Calculated properties

BaCuF4 (Cmc21, No. 36) | r2SCAN | root-mean-square displacement of Ba along one axis at 0 K: 0.040 Å | root-mean-square displacement of Cu along one axis at 0 K: 0.042 Å | root-mean-square displacement of F along one axis at 0 K: 0.068 Å
F6LiMnV (P42nm, No. 102) | r2SCAN+U | root-mean-square displacement of Li along one axis at 0 K: 0.095 Å | root-mean-square displacement of Mn along one axis at 0 K: 0.046 Å | root-mean-square displacement of V along one axis at 0 K: 0.041 Å | root-mean-square displacement of F along one axis at 0 K: 0.065 Å
NASICON-type Hf2KO12P3 | r2SCAN | root-mean-square displacement of K along one axis at 0 K: 0.075 Å | root-mean-square displacement of Hf along one axis at 0 K: 0.028 Å | root-mean-square displacement of P along one axis at 0 K: 0.039 Å | root-mean-square displacement of O along one axis at 0 K: 0.063 Å
MgCr4Se8 (F-43m) | r2SCAN | root-mean-square displacement of Mg along one axis at 0 K: 0.058 Å | root-mean-square displacement of Cr along one axis at 0 K: 0.047 Å | root-mean-square displacement of Se along one axis at 0 K: 0.044 Å
InMnS4Zn (Imma, No. 74) | r2SCAN | root-mean-square displacement of Zn along one axis at 0 K: 0.048 Å | root-mean-square displacement of Mn along one axis at 0 K: 0.046 Å | root-mean-square displacement of In along one axis at 0 K: 0.041 Å | root-mean-square displacement of S along one axis at 0 K: 0.052 Å
Al8Fe4Hf (I4/mmm, No. 139) | r2SCAN | root-mean-square displacement of Hf along one axis at 0 K: 0.033 Å | root-mean-square displacement of Fe along one axis at 0 K: 0.038 Å | root-mean-square displacement of Al along one axis at 0 K: 0.049 Å
rutile F2Ni | r2SCAN+U | root-mean-square displacement of Ni along one axis at 0 K: 0.039 Å | root-mean-square displacement of F along one axis at 0 K: 0.059 Å
perovskite CaO3Ru | r2SCAN | root-mean-square displacement of Ca along one axis at 0 K: 0.048 Å | root-mean-square displacement of Ru along one axis at 0 K: 0.029 Å | root-mean-square displacement of O along one axis at 0 K: 0.056 Å
HfZrO4 (P21/c) | r2SCAN | root-mean-square displacement of Hf along one axis at 0 K: 0.028 Å | root-mean-square displacement of Zr along one axis at 0 K: 0.034 Å | root-mean-square displacement of O along one axis at 0 K: 0.055 Å
O6PSrV (P21/c, No. 14) | r2SCAN | root-mean-square displacement of Sr along one axis at 0 K: 0.042 Å | root-mean-square displacement of V along one axis at 0 K: 0.039 Å | root-mean-square displacement of P along one axis at 0 K: 0.041 Å | root-mean-square displacement of O along one axis at 0 K: 0.059 Å
AsCaPSrZn (Cmc21, No. 36) | r2SCAN | root-mean-square displacement of Sr along one axis at 0 K: 0.046 Å | root-mean-square displacement of Ca along one axis at 0 K: 0.050 Å | root-mean-square displacement of Zn along one axis at 0 K: 0.048 Å | root-mean-square displacement of As along one axis at 0 K: 0.043 Å | root-mean-square displacement of P along one axis at 0 K: 0.051 Å
BaGeSe2 (Pmc21, No. 26) | r2SCAN+rVV10 | root-mean-square displacement of Ba along one axis at 0 K: 0.040 Å | root-mean-square displacement of Ge along one axis at 0 K: 0.049 Å | root-mean-square displacement of Se along one axis at 0 K: 0.047 Å
Mg4N12OP6 (I-43m, No. 217) | r2SCAN | root-mean-square displacement of Mg along one axis at 0 K: 0.051 Å | root-mean-square displacement of P along one axis at 0 K: 0.037 Å | root-mean-square displacement of O along one axis at 0 K: 0.055 Å | root-mean-square displacement of N along one axis at 0 K: 0.050 Å
MnV2TeO7 (P-1) | r2SCAN+U | root-mean-square displacement of Mn along one axis at 0 K: 0.044 Å | root-mean-square displacement of V along one axis at 0 K: 0.038 Å | root-mean-square displacement of Te along one axis at 0 K: 0.034 Å | root-mean-square displacement of O along one axis at 0 K: 0.059 Å
m-O2Zr | r2SCAN | root-mean-square displacement of Zr along one axis at 0 K: 0.031 Å | root-mean-square displacement of O along one axis at 0 K: 0.054 Å
CrO3Y (Pnma, No. 62) | r2SCAN+U | root-mean-square displacement of Y along one axis at 0 K: 0.035 Å | root-mean-square displacement of Cr along one axis at 0 K: 0.034 Å | root-mean-square displacement of O along one axis at 0 K: 0.053 Å
FeO6RhSr3 (R-3c, No. 167) | r2SCAN+U | root-mean-square displacement of Sr along one axis at 0 K: 0.038 Å | root-mean-square displacement of Fe along one axis at 0 K: 0.039 Å | root-mean-square displacement of Rh along one axis at 0 K: 0.029 Å | root-mean-square displacement of O along one axis at 0 K: 0.057 Å
Ta2MoO6 (P-31m) | r2SCAN+U | root-mean-square displacement of Ta along one axis at 0 K: 0.028 Å | root-mean-square displacement of Mo along one axis at 0 K: 0.031 Å | root-mean-square displacement of O along one axis at 0 K: 0.052 Å
AlB2-type YB2 (P6/mmm) | r2SCAN | root-mean-square displacement of Y along one axis at 0 K: 0.033 Å | root-mean-square displacement of B along one axis at 0 K: 0.057 Å
EuS3Zr (Pnma, No. 62) | r2SCAN | root-mean-square displacement of Eu along one axis at 0 K: 0.041 Å | root-mean-square displacement of Zr along one axis at 0 K: 0.039 Å | root-mean-square displacement of S along one axis at 0 K: 0.053 Å
Gd2O9W2 (P-1, No. 2) | r2SCAN | root-mean-square displacement of Gd along one axis at 0 K: 0.032 Å | root-mean-square displacement of W along one axis at 0 K: 0.027 Å | root-mean-square displacement of O along one axis at 0 K: 0.057 Å
orthorhombic Ga2Se3 (Imm2) | r2SCAN+rVV10 | root-mean-square displacement of Ga along one axis at 0 K: 0.045 Å | root-mean-square displacement of Se along one axis at 0 K: 0.044 Å
wurtsalt ZnZrN2 (P3m1) | r2SCAN | root-mean-square displacement of Zn along one axis at 0 K: 0.044 Å | root-mean-square displacement of Zr along one axis at 0 K: 0.034 Å | root-mean-square displacement of N along one axis at 0 K: 0.052 Å
Sc3AlO6 (R-3) | r2SCAN | root-mean-square displacement of Sc along one axis at 0 K: 0.039 Å | root-mean-square displacement of Al along one axis at 0 K: 0.043 Å | root-mean-square displacement of O along one axis at 0 K: 0.052 Å
hcp Re (P63/mmc, No. 194) | r2SCAN | root-mean-square displacement of Re along one axis at 0 K: 0.027 Å
CaO12P3V2 (C2, No. 5) | r2SCAN+U | root-mean-square displacement of Ca along one axis at 0 K: 0.053 Å | root-mean-square displacement of V along one axis at 0 K: 0.038 Å | root-mean-square displacement of P along one axis at 0 K: 0.039 Å | root-mean-square displacement of O along one axis at 0 K: 0.061 Å
Ag2HgGeS4 (I-42m) | r2SCAN | root-mean-square displacement of Ag along one axis at 0 K: 0.059 Å | root-mean-square displacement of Hg along one axis at 0 K: 0.048 Å | root-mean-square displacement of Ge along one axis at 0 K: 0.042 Å | root-mean-square displacement of S along one axis at 0 K: 0.055 Å
AlH6Na3 (P21/c, No. 14) | r2SCAN | root-mean-square displacement of Na along one axis at 0 K: 0.074 Å | root-mean-square displacement of Al along one axis at 0 K: 0.057 Å | root-mean-square displacement of H along one axis at 0 K: 0.149 Å
Na2O3Ru (C2/c, No. 15) | r2SCAN | root-mean-square displacement of Na along one axis at 0 K: 0.060 Å | root-mean-square displacement of Ru along one axis at 0 K: 0.031 Å | root-mean-square displacement of O along one axis at 0 K: 0.053 Å
KLaPdO3 (C2/m) | r2SCAN | root-mean-square displacement of K along one axis at 0 K: 0.058 Å | root-mean-square displacement of La along one axis at 0 K: 0.034 Å | root-mean-square displacement of Pd along one axis at 0 K: 0.034 Å | root-mean-square displacement of O along one axis at 0 K: 0.061 Å
B2CPd2Y (I4/mmm, No. 139) | r2SCAN | root-mean-square displacement of Y along one axis at 0 K: 0.041 Å | root-mean-square displacement of Pd along one axis at 0 K: 0.036 Å | root-mean-square displacement of B along one axis at 0 K: 0.065 Å | root-mean-square displacement of C along one axis at 0 K: 0.062 Å
Mn4Nb2O9 (P-3c1, No. 165) | r2SCAN+U | root-mean-square displacement of Mn along one axis at 0 K: 0.045 Å | root-mean-square displacement of Nb along one axis at 0 K: 0.034 Å | root-mean-square displacement of O along one axis at 0 K: 0.057 Å